First-principles data

gaseous AlF2(NH2), name: amidodifluoroaluminium / ωB97M-V//ωB97X-D3(BJ) / Al 3s character of the excess-electron orbital in the relaxed anion: 36 % / Al 3p character of the excess-electron orbital in the relaxed anion: 27 % / N 2p character of the excess-electron orbital in the relaxed anion: 9 % / F 2p character of the excess-electron orbital in the relaxed anion: 6 % / fraction of the relaxed anion's excess-electron orbital outside the occupied free-atom shells: 18 % / excess-electron orbital RMS radius (optimised anion): 2.3 Å
one Ta adatom on free-standing monolayer 1H-MoS2 with three vacant S columns around one ring, at the transition state for passing through / r²SCAN+rVV10 / structural deformation energy of the sheet: 2.80 eV
Pt(111) (clean surface), reaction MoCl5 → MoCl4* + Cl* at a full inhibitor layer of acetylacetone (enol) (bound by Hacac → C5H7O2* + ½ H2; 2.4 per nm²), less one molecule per cell,, 1.67 nm² cell / optB88-vdW//r²SCAN+rVV10 (remark: not checked against measurements; its electronic state is in doubt) / E_TS − E_IS, with the adsorbed state as initial state (IS): 0.28 eV
amorphous indium zinc oxide with an atomic In:Zn ratio of 2:1, In atom (bonded to 6 O at 2.12 to 2.37 Å), defect-free, quenched sample 2 / r2SCAN meta-GGA (remark: such values missed their lab check, which had only other elements; a learned potential made the glass) / ¹¹⁵In nuclear quadrupole coupling constant (C_Q): 243 MHz / electric-field-gradient (EFG) asymmetry η: 0.55
bare MgO(100), Hf atom (bonded to 4 N, and to O of the surface) of intact adsorbed Hf(NMe2)4, coverage 0.71 per nm² / HSE06 ΔSCF on r²SCAN+rVV10 geometries (remark: not checked against measurements; less sure for a transition metal in a compound) / Hf 4f7/2 binding energy shift relative to Hf bonded to 4 N in gas-phase Hf(NMe2)4: -0.14 eV
reaction CrO2I2(g) + e⁻ → CrO2I⁺(g) + I(g) + 2e⁻ / PBE0-D3(BJ)//ωB97X-D3(BJ) (remark: not checked against measurements; the double hybrid and the other functionals disagree; includes a large, rough spin-orbit shift; a ground state's spin is unsure) / reaction threshold energy from thermochemistry at 0 K: 11.69 eV
the gas-phase dissociative ionization e⁻ + ZnEt(OMe) → ZnEt + OCH3⁺ (rearranged) + 2 e⁻ / CCSD(T)//ωB97X-D3(BJ) (remark: not checked against measurements) / reaction threshold energy from thermochemistry at 0 K: 10.97 eV
amorphous InGaZnO_x (In/Ga/Zn molar ratio 3/1/2), In atom (with a share of the trapped electrons; neighbours O at 2.11, 2.19, 2.27 and 2.34 Å; nearest metal Zn at 2.88 Å; 1.99 Å from the defect) at an O vacancy (charge 0; the missing O was bonded to 2 In and 2 Zn; nearest metals Zn at 1.7 Å, In at 2.0 Å, Zn at 2.3 Å, In at 2.5 Å and In at 3.2 Å) / LAK ΔSCF on r²SCAN geometries (remark: not checked against measurements; a learned potential made the glass; it may ionize in a larger cell) / In 3d core-level binding energy shift relative to the In average in the defect-free film: -0.56 eV